* uncovered Cu(111) compared with a SiOCH surrogate, methylated amorphous SiO2 carrying 2.8 Si-bound CH3 and 1.4 OH per nm², initial uptake of TaCl5 after the inhibitor aniline (100 Pa; a full layer wherever it stays), gas-phase precursor at a pressure of 10 Pa: transition-state theory on rev-vdW-DF2//r2SCAN+rVV10 (no better than guessing on published processes) (remark: this method missed its lab check on sticking probabilities; first steps on ideal surfaces, not a film's selectivity; one patch of a glass that a learned potential made; the limits are for a further step that takes 1 s or no time; the slab may have a lower form; this approach missed its lab check on selectivity; uptake on SiOCH is rough) lower limit of log10 of the uptake rate on Cu(111) over that on SiOCH (250 °C) -2.8, lower limit of log10 of the uptake rate on Cu(111) over that on SiOCH (400 °C) -4.8, lower limit of log10 of the uptake rate on Cu(111) over that on SiOCH (550 °C) -6.1, upper limit of log10 of the uptake rate on Cu(111) over that on SiOCH (250 °C) 2.3, upper limit of log10 of the uptake rate on Cu(111) over that on SiOCH (400 °C) 2.7, upper limit of log10 of the uptake rate on Cu(111) over that on SiOCH (550 °C) 2.8